{"formula": "MgZn7O8", "sg": "P3m1", "xc": "DD-r2SCANH with spin-orbit coupling", "computed E_g [eV]": 3.81}